First-principles data

Compound	Case	Method	Remark	Principal ¹¹⁵In hyperfine value (smallest in size) [MHz]	Principal ¹¹⁵In hyperfine value (middle in size) [MHz]	Principal ¹¹⁵In hyperfine value (largest in size) [MHz]
baddeleyite-type HfO2	complex formed by a substitutional C impurity at the O site and a substitutional In impurity at the Hf site (CO–InHf), charge 0, spin 1/2, on the O site with 3 Hf at a mean 2.08 Å, about C1 symmetry, nucleus: In with 5 O at 2.05 to 2.42 Å and 1 C at 2.10 Å, part of the defect, 2.1 Å from the atom with the most spin	HSE	the isotropic part lacks core polarization	-347	-365	-371